{"compound": "LaYAu4", "space_group": "C2/m", "method": "r2SCAN", "density of electronic states at εF [per eV per atom]": 0.45}
{"compound": "ordered VI1.5Br0.5", "space_group": "C2/m", "method": "HSE06", "largest sphere-integrated V moment magnitude [μ_B]": 2.62}
{"compound": "PdNi4Y2As3", "space_group": "P-4m2", "method": "r2SCAN", "R(450 nm) [%]": 44, "R(550 nm) [%]": 47, "R(633 nm) [%]": 51, "R(650 nm) [%]": 51}
{"compound": "BaRhZn2Ga", "space_group": "P4/mmm", "method": "r2SCAN", "average interband ε₂ between 800 and 2500 nm": 7.0}